{"formula": "Li3Mg2OsO6", "sg": "C2/m, no. 12", "xc": "r²SCAN", "valence-band separation Ev1 − Ev2 within the VBM spin channel [eV]": 0.18}
{"formula": "monoclinic MnGa2S4", "xc": "r²SCAN", "valence-band separation Ev1 − Ev2 within the VBM spin channel [eV]": 0.00}
{"formula": "CsRbCuF6", "sg": "C2", "xc": "r²SCAN", "valence-band separation Ev1 − Ev2 within the VBM spin channel [eV]": 0.69, "energy separation between the spin-up and spin-down valence-band maxima [eV]": 0.62}
{"formula": "FrCuCl3", "sg": "C2/c, no. 15", "xc": "r2SCAN+rVV10", "valence-band separation Ev1 − Ev2 within the VBM spin channel [eV]": 0.03}
{"formula": "BiMn(BO3)2", "sg": "P-1", "xc": "r2SCAN+U", "valence-band separation Ev1 − Ev2 within the VBM spin channel [eV]": 0.87}
{"formula": "CsTlOsCl6", "sg": "C2", "xc": "r2SCAN+rVV10", "valence-band separation Ev1 − Ev2 within the VBM spin channel [eV]": 0.41}
{"formula": "CsMoF4", "sg": "P21/c, no. 14", "xc": "r2SCAN+U", "valence-band separation Ev1 − Ev2 within the VBM spin channel [eV]": 0.00}
{"formula": "BiFeO3", "sg": "R3m, no. 160", "xc": "r2SCAN+U", "valence-band separation Ev1 − Ev2 within the VBM spin channel [eV]": 0.00}
{"formula": "Fr2TlCrF6", "sg": "Fm-3m", "xc": "r2SCAN+U", "valence-band separation Ev1 − Ev2 within the VBM spin channel [eV]": 0.00, "energy separation between the spin-up and spin-down valence-band maxima [eV]": 1.02}
{"formula": "MgGaVO4", "sg": "P4122, no. 91", "xc": "r2SCAN+U", "valence-band separation Ev1 − Ev2 within the VBM spin channel [eV]": 0.02}
{"formula": "6H-perovskite Ba3CoSb2O9", "xc": "r2SCAN+U", "valence-band separation Ev1 − Ev2 within the VBM spin channel [eV]": 0.00}
{"formula": "LaUO2Cl2", "sg": "P4mm, no. 99", "xc": "r2SCAN+U", "valence-band separation Ev1 − Ev2 within the VBM spin channel [eV]": 0.22}
{"formula": "Sm2Fe2O3Se2", "sg": "I4/mmm, no. 139", "xc": "r²SCAN", "valence-band separation Ev1 − Ev2 within the VBM spin channel [eV]": 0.20}
{"formula": "CsSrHgF6", "sg": "Imma, no. 74", "xc": "r²SCAN", "valence-band separation Ev1 − Ev2 within the VBM spin channel [eV]": 0.04}
{"formula": "HgFeF6", "sg": "P-1, no. 2", "xc": "r2SCAN+U", "valence-band separation Ev1 − Ev2 within the VBM spin channel [eV]": 0.37}
{"formula": "TcI4", "sg": "P2/c, no. 13", "xc": "r2SCAN+rVV10", "valence-band separation Ev1 − Ev2 within the VBM spin channel [eV]": 0.00}